Computed values

r²SCAN run on amorphous In-Ga-O with In:Ga = 1:1, O atom (bonded to 1 In and 2 Ga; 3.16 Å from the defect) at an O vacancy holding one H (charge -1; as H on metal; the missing O was bonded to 3 In and 1 Ga; nearest metals In at 1.6 Å, Ga at 1.7 Å, In at 2.4 Å, In at 2.4 Å and Ga at 3.6 Å) (remark: such values missed their lab check; a learned potential made the glass; metals trap two of the electrons, and in HSE06 such forms are almost never as stable as charge +1) finished: ¹⁷O NMR quadrupolar coupling parameter C_Q = 5.88 MHz, EFG tensor asymmetry = 0.20
r²SCAN run on Si on Hf's site near the interface of monoclinic HfO2(001) on amorphous SiO2, 3.9 Å into the monoclinic HfO2 from interface 1, at a site bonded to 7 O, Fermi level at the VBM of monoclinic HfO2, against Si and hcp Hf (remark: one site in one model; includes a wider rearrangement of the stack; not checked against measurements) finished: defect formation energy in charge state +2 = 2.67 eV, defect formation energy in charge state +1 = 3.44 eV
PBE0-D3(BJ)/SMD//B3LYP-D4 with no outer waters run on aqueous conversion of [WO2(C3H2O4)2]²⁻ (distorted octahedral, singlet, ligand bound by 4 carboxyl O) to [WO2(C3H2O4)(C3H3O4)(OH)]²⁻ (octahedral, singlet, ligand bound by 3 carboxyl O, protonated at carboxyl O), balanced by liquid water; ligand, in any protonation state: malonate (remark: not checked against measurements) finished: standard Gibbs free energy change at 25 °C = 16.0 kJ mol⁻¹
binary-encounter-Bethe (BEB) theory on G0W0 levels//ωB97X-D3(BJ) run on gaseous ZrMeCl3, name: trichloro(methyl)zirconium (remark: not checked against measurements) finished: total ionization cross section at an incident electron energy of 12 eV = 0.145 Å², total ionization cross section at an incident electron energy of 15 eV = 2.38 Å², total ionization cross section at an incident electron energy of 20 eV = 6.88 Å², total ionization cross section at an incident electron energy of 30 eV = 12.6 Å², total ionization cross section at an incident electron energy of 50 eV = 16.9 Å², total ionization cross section at an incident electron energy of 70 eV = 17.6 Å²